| crystal | symmetry | case | method | remark | mixing energy [meV/atom] | interaction parameter [eV per shared site] | density [g/cm³] | volume above Vegard's law [%] |
|---|---|---|---|---|---|---|---|---|
| Re1−xHfx (x = 0.25) | P6_3/mmc | random substitutional alloy | r²SCAN | The cell didn't keep the structure that is given, since the atoms of one kind of site moved 0.42 Å together, its atoms lie 0.40 Å (rms) from their sites and it was strained by 11%, so its values are those of a distorted form | -24.2 | -0.129 | 19.11 | -0.6 |